DFT results

Task: estimate the r2SCAN+rVV10 result for tetragonal AlCd$_2$Mg$_4$LiTe$_8$ (I-4m2).
Answer: V/N 33 Å³/atom